1. Cs3PSeS2 in Cm: SevenNet-0 (machine-learned potential) formation energy referenced to the R3m phases of Cs3PS3 and Cs3PSe3 -1.220 meV/atom